Simulation summary

Pt5SSe9 (P3m1, No. 156), neutral vacancy on the selenium sublattice (site 1 of 9), 45-atom supercell, referenced to the pure elements by r2SCAN+D3(BJ) → ΔE_f 2.01 eV
6R-tantalum(IV) selenide, cadmium atom occupying a tantalum lattice site (site 1 of 2), 1 in every 8 substituted by r2SCAN+SOC (remark: doubtful: the cells may differ in a second way, such as a distortion that only some of them made, so their differences needn't come from the stated change) → density of states within about 0.4 eV of the Fermi energy 0.435 states/eV per atom
(100) PtPd4Ni4 surface (I4/mmm, No. 139), slab thickness = 8.0 Å by GGA-PBEsol → net spin moment 0.55 μ_B/atom
rhombohedral LaGaO3 (R-3c), Mo substituting for Ga, 1 in 8 by GGA-PBEsol → total spin moment m_s of the cell 3 μ_B, largest local spin magnetic moment μ_spin 1.614 μ_B
(010) Mg3SSe2 surface (Cc, No. 9), slab thickness = 12.4 Å by N12-SX (remark: doubtful: it includes the strain energy of another functional's geometry) → γ_surf 0.54 J/m²
MgHfBi (P4/nmm) by HISS+SOC → calculated band gap 0.00 eV
alpha-cristobalite SiO2 (P41212), (001) surface, 10.6 Å film by SCAN+rVV10 (remark: doubtful: it includes the strain energy of another functional's geometry) → γ_surf 2.23 J/m²; vs experimental value: SiO2 (amorphous): mean surface energy = 0.26 J/m² (296 K, total surface energy (enthalpy), heat of solution)
(110) TiRuFeGe surface (F-43m, No. 216), slab thickness = 6.2 Å by LDA → largest local spin magnetic moment μ_spin 1.290 μ_B
NiAgAl2 (P4/mmm, No. 123), platinum atom occupying a nickel lattice site, 1 in every 8 substituted by HSE → density of states within about 0.4 eV of the Fermi energy 0.202 states/eV per atom
(10-10) Fe3In surface (P6_3/mmc, No. 194), slab thickness = 9.3 Å by GGA-PBEsol → work function Φ 4.50 eV
HfTiSSe3 (C2/m, No. 12) by rVV10 → volume 23.5 Å^3/atom
CaMg14Zr (P-6m2, No. 187), neutral vacancy on the magnesium sublattice (next to 1 Ca, 10 Mg and 1 Zr), 32-atom host supercell by r²SCAN (remark: doubtful) → density of states within about 0.4 eV of the Fermi energy 0.482 states/eV per atom
dititanium carbide (P-3m1, No. 164) by r2SCAN+rVV10 → volume 13.2 Å^3/atom
(010) W2MoVO8 surface (Cmmm, No. 65), slab thickness = 6.8 Å by GGA-PBEsol → work function Φ 5.64 eV
MoVS3Se (P1, No. 1) by PBEsol+DMFT → maximum long-time d-shell magnetic moment in the paramagnetic phase 0.287 μ_B, max. d-shell μ_inst 1.804 μ_B
SrCuMnSe3 (Cmcm, No. 63) by r²SCAN → net spin moment 0.67 μ_B/atom
ScMnFe2C (P4/mmm), neutral C vacancy, 40-atom cell, from the pure elements by r²SCAN (remark: doubtful: it includes the strain energy of another functional's geometry) → ΔE_f 1.00 eV
Ca2FeSbO6 (P21/c), neutral Ca vacancy, 40-atom cell by HSE (remark: not the ground state) → calculated largest spacing between adjacent energy levels near the Fermi level 1.173 eV, calculated energy gap between occupied and unoccupied states 1.173 eV, total spin moment m_s of the cell 18 μ_B, largest local spin magnetic moment μ_spin 4.159 μ_B
TiW2 (I4/mmm) by r²SCAN → lattice parameter along the a axis 3.164 Å, c-axis lattice parameter 9.549 Å
Ga6Al2Se5S3 (P3m1, No. 156), neutral hydrogen at an interstitial site, 48-atom supercell, referenced to the pure elements by r2SCAN+D3(BJ) → ΔE_f 1.59 eV
Mn3Sb, (111) thin film, around 9 angstroms thick, outermost manganese swapped out for rhodium by HSE → calculated band gap 0.00 eV
Cs2PdBi2 (C2/c, No. 15), rubidium atom occupying a cesium lattice site (18-fold site), 1 in every 12 substituted by DD-PBE0 → calculated largest spacing between adjacent energy levels near the Fermi level 1.171 eV, calculated energy gap between occupied and unoccupied states 1.171 eV
BiB2O4F (P3_2, No. 145), germanium atom occupying a boron lattice site (next to 1 F and 3 O), 1 in every 6 substituted by SevenNet-l3i5+D3(BJ) (machine-learned potential) → energy of substitution 3.81 eV
CuAuF5 (C2/c, No. 15) by GW (G0W0@r2SCAN) → calculated largest spacing between adjacent energy levels near the Fermi level 4.162 eV, calculated energy gap between occupied and unoccupied states 4.162 eV